## nitrided SiO2 on Si(001), Si dangling bond (backed by three Si, a model of the Pb1 centre) with added H near the interface, located in Si, interface 2 at a distance of 0.6 Å
HSE results
remark: one site in one model; shallow levels aren't counted; a lower structure may be missing
Fermi-level-independent charge state within the band gap of Si: 0.00 e

## interstitial O near the interface of Si4O5N2 on Si(001), 0.5 Å into the Si from interface 2, bonded to 2 Si at charge 0
HISS results
remark: one site in one model; shallow levels aren't counted
Fermi-level-independent charge state within the band gap of Si: 0.00 e